Calculated properties

With r2SCAN, we obtain for Mo$_2$CoRh$_5$ in Amm2 (remark: doubtful: it includes the strain energy of another functional's geometry) an energy relative to the composition-weighted average of MoCo$_3$ and MoRh$_3$ in their P63/mmc forms of 0.119 meV per atom.